compound; system; theory; new Sb-Te bond length in the product [Å]
alpha-cristobalite SiO2 (101) surface, single silanol coverage 4.9 /nm²; "reaction O-Sb(OEt)2* + Te(SiMe3)2 → O-Sb(OEt)(Te(SiMe3))* + SiMe3(OEt) (ligand swap with a co-reactant; following O-H* + Sb(OEt)3 → O-Sb(OEt)2* + EtOH; the grafted Sb is bonded to one O of the surface), 1.63 nm² slab cell"; r²SCAN+rVV10; 2.76